DFT results

Crystal, Space group, System, Method, Result
PbSi3CGe3, Pmm2, "+2% equibiaxial strain in (100), other strain components zero", DFT-PBEsol, "density of states within about 0.2 eV of the Fermi level 0.207 states/eV per atom; energy relative to the unstrained cell 9.019 meV/atom; mean in-plane stress, positive in tension 3.578 GPa"
HfNb3N4, Pm-3m, -, DFT-PBE, density of states within about 0.2 eV of the Fermi level 0.452 states/eV per atom
TlGaBi2, P4/mmm, -, DFT-PBE, density of states within about 0.2 eV of the Fermi level 0.472 states/eV per atom; mean Fermi velocity 7.023 10⁵ m/s
ordered CrZr0.5Ti0.5N2, Pmm2, uniaxial strain ε = +1.5% along [010], DFT-PBE, density of states within about 0.2 eV of the Fermi level 0.275 states/eV per atom; spin polarisation near the Fermi level -43.40 %; largest spin moment on one atom 2.403 μB
ordered Ti0.5Hf0.5Si, Pmmm, -, WC, density of states within about 0.2 eV of the Fermi level 0.479 states/eV per atom; mean Fermi velocity 4.809 10⁵ m/s
CsHgBr3, Pm-3m, under 0.5 GPa, DFT-PBEsol, density of states within about 0.2 eV of the Fermi level 0.137 states/eV per atom
Ba2PbNbO6, P4/mmm, -, r2SCAN+rVV10, density of states within about 0.2 eV of the Fermi level 0.055 states/eV per atom
RuPtPdNi, Pmmm, +1.5% shear strain between [001] and [010], DFT-PBEsol, density of states within about 0.2 eV of the Fermi level 1.511 states/eV per atom; energy relative to the unstrained cell 1.324 meV/atom; shear stress 2.130 GPa
Ta4CrC5, R-3m, (10-10)-plane biaxial strain: -0.5%, DFT-PBEsol, "density of states within about 0.2 eV of the Fermi level 0.361 states/eV per atom; spin polarisation near the Fermi level 15.18 %; largest spin moment on one atom 1.705 μB; energy relative to the unstrained cell 1.097 meV/atom; mean in-plane stress, positive in tension -3.263 GPa"
eta-Cu2In, P63/mmc, at 7.5 GPa, DFT-PBEsol, density of states within about 0.2 eV of the Fermi level 0.184 states/eV per atom
Sn2Pb5Si, P3m1, -, RPBE, density of states within about 0.2 eV of the Fermi level 0.273 states/eV per atom
AgCu2Sn, R-3m, at 4.5 GPa, DFT-PBEsol, density of states within about 0.2 eV of the Fermi level 0.219 states/eV per atom